formula  case  method  remark  lower bound on the imaginary frequency of the transition state [1/cm]
α-cristobalite SiO2(101) with 4.9 single silanols per nm²  reaction O-BCl2* + H2O2 → O-BCl(OOH)* + HCl (co-reactant's ligand exchange; following O-H* + BCl3 → O-BCl2* + HCl; the grafted B is bonded to one O of the surface), 1.63 nm² cell  r2SCAN+rVV10  -  224
Si(111) with a monolayer of Br (one on each outermost Si atom)  etch step (*Si)3SiBr + H2O(g) → (*Si)3Si(OH) + HBr(g) (H2O replacing Br), 1.15 nm² surface cell  r2SCAN+rVV10  so low a frequency is only rough  139
H-terminated diamond(100)-(2×1), one H per dimer atom  etch step (*C)2(*CH)CH + HCl(g) → (*C)2CHCl + *CH2 (HCl breaking the C-C dimer bond), 1.01 nm² surface cell  r2SCAN+rVV10  the saddle covers only a later part of the step; so low a frequency is only rough  113
Ge(111) with a monolayer of H (one on each outermost Ge atom)  etch step (*Ge)3Ge(OH) + H2O(g) + H2O(g) → (*Ge)2Ge(OH)2 + *GeH + H2O(g) (H2O breaking the Ge-Ge back bond, with a second H2O as the proton's relay), 1.25 nm² surface cell  r2SCAN+rVV10  -  1083